Relaxed structures from a DFT study of Sn on Si's site next to interstitial K in SiO2 (P3221)

They can include metastable forms and reference structures, such as a clean host or a free molecule. Learned potentials proposed many of the starting structures, and made any amorphous part.

A periodic cell (KO96Si47Sn, charge +1), relaxed in HSE06:
145
Lattice="-12.4556 4.3147 0 -2.4911 -12.9442 0 7.4733 4.3147 10.9336" pbc="T T T"
Si -8.573 -6.488 0.106
Sn -13.789 -6.311 0.132
Si -3.851 -6.262 0.088
Si -1.231 -2.045 0.061
O -2.301 -6.135 0.527
O -4.741 -10.404 0.734
O -12.019 -5.871 0.711
O -9.812 -1.896 0.728
O -4.814 -1.806 0.712
O -7.246 2.583 0.728
O -12.276 2.593 0.76
O -7.176 -6.294 0.862
O -12.318 -2.722 0.914
O -7.294 -2.558 1.069
O -4.758 1.833 1.095
O -9.744 1.862 1.064
O -9.686 -6.962 1.168
O -2.332 -2.454 1.173
O -4.673 -6.695 1.4
O -2.424 -11.41 1.467
Si -1.248 -6.65 1.646
Si -11.1 -6.586 1.838
Si -8.689 -2.299 1.824
Si -11.166 2.042 1.788
Si -6.173 2.08 1.821
Si -3.785 -2.287 1.855
Si -3.873 -10.913 1.997
Si -6.144 -6.625 2.048
O -1.811 -7.995 2.348
O -11.844 -7.918 2.367
O -11.558 0.582 2.351
O -4.28 -3.673 2.525
O -6.648 0.701 2.507
O -9.136 -3.661 2.556
O -2.082 0.765 2.66
O -6.514 -8.024 2.755
O -1.006 -5.503 2.758
O -8.495 -1.128 2.923
O 1.367 -1.181 2.972
O -6.023 3.213 2.957
O -3.667 -9.726 3.061
O -10.897 -5.57 3.065
O -6.149 -5.439 3.141
O -3.739 -1.199 3.051
Si -0.053 -4.407 3.464
Si -2.627 -8.615 3.601
Si -7.559 -0.016 3.628
Si -10.18 4.32 3.567
Si -10.026 -4.374 3.695
Si -5.135 -4.334 3.729
Si -7.584 -8.698 3.764
Si -2.834 -0.09 3.783
O -0.926 -3.219 4.11
O -3.485 -7.486 4.345
O -11.041 -3.309 4.344
O -8.509 1.078 4.34
O 1.367 1.09 4.33
O -8.509 -7.546 4.4
O -6.03 -3.23 4.495
O -1.565 -9.28 4.616
O 0.83 -5.089 4.626
O -9.161 3.654 4.615
O -1.737 -0.783 4.737
O -6.582 -0.684 4.744
O -3.771 0.881 4.661
O -9.06 -4.986 4.828
O -4.133 -4.994 4.806
O -4.298 3.466 4.937
Si -1.118 -2.157 5.297
Si 1.314 -6.415 5.401
Si -8.703 2.312 5.357
Si 1.299 2.301 5.394
Si -8.629 -6.381 5.51
Si -3.643 -6.368 5.49
Si -6.113 -2.013 5.529
Si -3.868 2.114 5.69
O -7.291 2.704 6.033
O -9.687 -1.841 6.056
O 0.231 -1.807 6.097
O 2.711 2.477 6.143
O -7.206 -6.141 6.217
O -2.225 -6.108 6.197
O -2.174 -2.836 6.314
O -4.657 -1.806 6.266
O -2.466 2.345 6.43
O 2.718 -2.441 6.515
O 0.151 1.971 6.466
O -4.717 -6.891 6.576
O 0.28 -6.807 6.57
O -7.234 6.116 6.603
O -7.178 -2.272 6.727
O -4.999 1.711 6.802
Si -3.44 -2.431 7.177
Si 1.3 -2.203 7.241
Si -6.122 -6.603 7.309
Si -1.136 -6.56 7.293
Si -8.703 -2.185 7.281
Si 3.786 2.075 7.276
Si -6.447 2.261 7.306
Si -1.17 2.105 7.355
O -3.991 -3.722 7.94
O -1.6 -7.92 8.019
O -9.106 -3.564 8.007
O 0.845 -3.564 7.971
O 3.333 0.732 8.046
O -7.213 1.045 8.055
O -4.142 5.02 8.066
O -1.327 0.715 8.16
O -2.999 -1.28 8.258
O 1.417 -1.025 8.34
O 3.912 3.286 8.334
O -5.946 -5.428 8.395
O -0.994 -5.397 8.397
O 3.645 -5.309 8.379
K -5.276 -0.422 8.372
O -1.06 3.318 8.406
O -6.216 3.433 8.357
Si -5.026 -4.291 9.045
Si 2.384 -8.613 9.083
Si -0.048 -4.302 9.093
Si -2.272 -0.113 9.142
Si 2.309 0.08 9.107
Si -5.115 4.316 9.134
Si -0.108 4.403 9.122
Si 4.374 -4.109 9.152
O -5.973 -3.066 9.504
O 1.358 1.229 9.716
O 1.466 -7.526 9.831
O -0.995 -3.242 9.846
O -3.416 0.881 9.753
O -1.03 5.565 9.757
O 3.391 -3.104 9.902
O -5.982 5.357 9.985
O -4.185 3.388 10.065
O 0.901 -4.996 10.193
O -7.029 -0.403 10.228
O 5.79 3.58 10.177
O -4.178 -4.878 10.282
O 3.123 -0.576 10.346
O 0.746 3.707 10.301
O -1.485 -0.753 10.374
Si -3.681 2.079 10.844
Si 1.317 -6.36 10.93
Si 1.239 2.301 10.917
Si -1.182 6.67 10.924

A periodic cell (KO96Si47Sn, charge +1), relaxed in DD-r2SCAN (41.7% exact exchange):
145
Lattice="-12.2604 4.2471 0 -2.4521 -12.7414 0 7.3562 4.2471 10.7833" pbc="T T T"
Si -6.046 -10.482 0
Si -8.432 -6.365 0.096
Sn -13.566 -6.168 0.137
Si -3.789 -6.135 0.071
Si -1.194 -1.968 0.054
O -2.244 -6.022 0.479
O -4.619 -10.255 0.702
O -11.785 -5.782 0.66
O -9.626 -1.877 0.667
O -4.692 -1.763 0.654
O -12.029 2.562 0.71
O -7.079 2.565 0.666
O -7.019 -6.182 0.795
O -12.104 -2.695 0.911
O -7.136 -2.505 1.077
O -9.534 1.847 1.099
O -4.638 1.802 1.12
O -9.488 -6.861 1.189
O -2.25 -2.411 1.177
O -4.565 -6.601 1.385
O -2.335 -11.197 1.495
Si -1.233 -6.566 1.606
Si -10.914 -6.498 1.805
Si -8.547 -2.285 1.784
Si -3.713 -2.267 1.813
Si -10.973 2.001 1.767
Si -6.07 2.032 1.787
Si -3.8 -10.763 1.984
Si -6.037 -6.545 1.998
O -1.823 -7.908 2.265
O -11.683 -7.814 2.3
O -11.393 0.547 2.287
O -4.228 -3.65 2.441
O -6.585 0.656 2.415
O -9.006 -3.65 2.474
O -2.04 0.698 2.596
O -6.445 -7.939 2.659
O -1.014 -5.452 2.738
O -8.402 -1.144 2.905
O -10.761 -5.505 3.043
O -3.708 -1.215 3.027
O 1.318 -1.182 2.963
O -5.965 3.122 2.953
O -3.652 -9.598 3.067
O -6.062 -5.396 3.111
Si -0.085 -4.332 3.406
Si -2.624 -8.466 3.545
Si -10.053 4.272 3.514
Si -9.897 -4.299 3.632
Si -7.48 -0.011 3.562
Si -7.497 -8.556 3.704
Si -5.079 -4.262 3.657
Si -2.824 -0.091 3.731
O -0.952 -3.126 3.994
O -3.463 -7.309 4.24
O -10.888 -3.199 4.226
O -8.416 1.102 4.231
O 1.319 1.129 4.242
O -8.399 -7.379 4.293
O -5.978 -3.142 4.362
O -3.756 0.922 4.539
O -1.562 -9.07 4.578
O 0.775 -4.957 4.601
O -9.042 3.653 4.579
O -1.77 -0.75 4.736
O -6.504 -0.627 4.691
O -8.953 -4.863 4.791
O -4.09 -4.856 4.768
O -4.249 3.47 4.899
Si -1.103 -2.117 5.216
Si 1.299 -6.284 5.317
Si -8.563 2.307 5.271
Si 1.304 2.315 5.318
Si -8.479 -6.25 5.426
Si -3.57 -6.226 5.408
Si -6.014 -1.963 5.422
Si -3.801 2.112 5.602
O -9.501 -1.793 5.932
O -7.135 2.665 5.899
O 0.261 -1.784 5.968
O 2.736 2.471 6.007
O -7.041 -6.027 6.077
O -2.137 -5.992 6.061
O -4.548 -1.792 6.115
O -2.094 -2.836 6.252
O -2.378 2.305 6.28
O 0.22 1.976 6.435
O -4.59 -6.759 6.523
O 0.321 -6.712 6.505
O 2.714 -2.383 6.454
O -7.064 6.024 6.55
O -7.035 -2.235 6.641
O -4.886 1.7 6.735
Si -3.38 -2.431 7.059
Si 1.283 -2.182 7.136
Si -6.016 -6.513 7.2
Si -1.106 -6.475 7.184
Si -8.558 -2.164 7.165
Si 3.746 2.03 7.169
Si -6.345 2.22 7.191
Si -1.134 2.061 7.253
O -3.987 -3.696 7.796
O -8.985 -3.543 7.846
O 0.822 -3.547 7.826
O -1.619 -7.828 7.857
O 3.245 0.685 7.875
O -7.127 1.001 7.887
O -4.103 4.896 7.886
O -1.311 0.662 8.006
O -2.968 -1.301 8.152
K -5.232 -0.472 8.213
O -5.901 -5.383 8.325
O -0.988 -5.356 8.317
O 3.571 -5.261 8.284
O 1.349 -1.035 8.253
O -1.088 3.235 8.334
O 3.837 3.192 8.266
O -6.17 3.359 8.268
Si -4.997 -4.222 8.926
Si 2.325 -8.463 8.955
Si -0.065 -4.233 8.969
Si 4.279 -4.035 9.009
Si -2.26 -0.118 9
Si 2.238 0.088 8.967
Si -5.068 4.262 8.989
Si -0.143 4.344 8.991
O -5.926 -2.997 9.369
O 1.313 1.258 9.539
O 1.414 -7.349 9.644
O -3.395 0.896 9.556
O -1.044 5.521 9.592
O -1.007 -3.15 9.666
O 3.313 -3.009 9.724
O -5.909 5.353 9.777
O -4.156 3.377 9.956
O 0.868 -4.864 10.103
O -6.934 -0.352 10.094
O 5.684 3.606 10.089
O -4.141 -4.758 10.165
O 3.049 -0.52 10.217
O 0.718 3.699 10.178
O -1.502 -0.706 10.259
Si -3.626 2.058 10.671
Si 1.232 2.3 10.755
Si -1.15 6.6 10.772

A periodic cell (KO96Si47Sn, charge +1), relaxed in r2SCAN:
145
Lattice="-12.2978 4.2601 0 -2.4596 -12.7802 0 7.3787 4.2601 10.8319" pbc="T T T"
Si -6.057 -10.507 0.004
Si -8.448 -6.374 0.094
Sn -13.601 -6.185 0.141
Si -3.787 -6.147 0.068
Si -1.185 -1.959 0.053
O -2.223 -6.027 0.467
O -11.78 -5.792 0.624
O -9.618 -1.864 0.646
O -4.67 -1.752 0.634
O -7.067 2.584 0.642
O -4.6 -10.286 0.684
O -12.026 2.569 0.682
O -7.002 -6.189 0.758
O -12.109 -2.704 0.944
O -7.118 -2.522 1.114
O -9.524 1.836 1.142
O -9.482 -6.883 1.224
O -2.222 -2.425 1.207
O -4.62 1.801 1.159
O -4.547 -6.639 1.401
O -2.313 -11.269 1.525
Si -1.228 -6.591 1.619
Si -10.939 -6.52 1.81
Si -8.56 -2.299 1.795
Si -3.71 -2.28 1.821
Si -10.992 1.997 1.78
Si -6.082 2.032 1.797
Si -3.799 -10.815 1.99
Si -6.044 -6.576 1.993
O -1.826 -7.958 2.26
O -11.721 -7.852 2.287
O -11.428 0.526 2.29
O -4.236 -3.686 2.429
O -6.609 0.634 2.407
O -9.035 -3.688 2.463
O -6.473 -7.989 2.636
O -2.039 0.661 2.582
O -1.042 -5.479 2.781
O -8.447 -1.162 2.944
O 1.305 -1.193 2.993
O -6.013 3.12 2.989
O -3.673 -9.65 3.099
O -10.829 -5.523 3.071
O -6.094 -5.429 3.129
O -3.74 -1.236 3.062
Si -0.103 -4.335 3.43
Si -10.094 4.294 3.528
Si -2.641 -8.493 3.562
Si -9.947 -4.302 3.645
Si -7.512 -0.008 3.582
Si -7.534 -8.572 3.714
Si -5.102 -4.277 3.665
Si -2.846 -0.088 3.749
O -0.983 -3.103 3.985
O -3.504 -7.319 4.233
O -10.945 -3.172 4.212
O -8.463 1.123 4.235
O 1.302 1.155 4.246
O -8.446 -7.372 4.284
O -6.025 -3.141 4.349
O -3.795 0.958 4.522
O -1.568 -9.062 4.627
O -9.069 3.7 4.617
O 0.756 -4.93 4.662
O -6.524 -0.603 4.735
O -9.003 -4.846 4.835
O -4.109 -4.847 4.807
O -1.796 -0.723 4.799
O -4.261 3.526 4.935
Si -1.111 -2.112 5.245
Si 1.3 -6.285 5.344
Si -8.587 2.332 5.297
Si 1.321 2.338 5.348
Si -8.504 -6.252 5.448
Si -3.582 -6.241 5.43
Si -6.034 -1.97 5.441
Si -3.806 2.142 5.617
O -9.515 -1.78 5.943
O -7.135 2.693 5.909
O 0.276 -1.771 5.981
O 2.781 2.498 6.012
O -7.041 -6.02 6.079
O -2.124 -6.009 6.066
O -4.548 -1.806 6.128
O -2.078 -2.873 6.297
O -2.353 2.326 6.269
O 2.738 -2.388 6.503
O 0.262 1.978 6.5
O -4.587 -6.795 6.57
O 0.342 -6.753 6.556
O -7.056 6.03 6.605
O -7.046 -2.263 6.682
O -4.878 1.711 6.777
Si -3.389 -2.466 7.096
Si -6.039 -6.546 7.227
Si -1.109 -6.512 7.217
Si -8.587 -2.186 7.197
Si 1.284 -2.195 7.172
Si 3.766 2.023 7.204
Si -6.363 2.217 7.219
Si -1.13 2.057 7.284
O -4.007 -3.756 7.814
O 0.817 -3.588 7.84
O -1.635 -7.887 7.873
O -9.026 -3.589 7.856
O 3.244 0.652 7.879
O -7.164 0.969 7.874
O -4.141 4.874 7.879
O -1.318 0.629 8.009
O -2.987 -1.34 8.217
K -5.25 -0.485 8.241
O 1.322 -1.057 8.321
O 3.829 3.17 8.342
O -6.222 3.336 8.344
O -5.948 -5.433 8.394
O -1.014 -5.396 8.378
O 3.563 -5.308 8.351
O -1.121 3.222 8.4
Si 2.319 -8.492 9.003
Si -0.079 -4.251 9.011
Si -5.03 -4.249 8.971
Si 4.287 -4.054 9.043
Si -2.275 -0.123 9.04
Si 2.235 0.085 9.008
Si -5.104 4.275 9.026
Si -0.158 4.35 9.036
O -5.972 -3 9.381
O -3.417 0.918 9.579
O 1.304 1.277 9.568
O -1.07 5.548 9.62
O 1.389 -7.358 9.669
O -1.037 -3.148 9.692
O 3.313 -3.004 9.746
O -5.957 5.398 9.785
O -4.169 3.426 10.027
O -6.938 -0.319 10.149
O 0.867 -4.854 10.173
O -4.166 -4.755 10.238
O 0.717 3.733 10.248
O 5.705 3.658 10.167
O -1.505 -0.68 10.326
O 3.065 -0.498 10.278
Si -3.625 2.081 10.721
Si 1.25 2.316 10.808
Si -1.146 6.624 10.825
